| formula | symmetry | method | remark | result |
|---|---|---|---|---|
| Pt<sub>3</sub>Cd | No. 221 | OFR2 | - | heat of formation -0.20 eV per atom |
| HfRhPtGa | No. 119 | vdW-DF3-opt1 | - | average volume per atom 15.5 Å^3/atom |
| Hf<sub>5</sub>Cd | No. 123 | DFT (PBEsol) | without LO-TO splitting | highest optical phonon frequency at Γ 144 cm^-1 |
| MnIrCoGe | No. 216 | r2SCAN meta-GGA | - | a 5.924 Å; density 12.10 g/cm³; mean nearest-neighbour (NN) spacing 2.565 Å; shortest Co–neighbor distance in the first coordination shell 2.565 Å; first-shell Co bond distance (max.) 2.565 Å |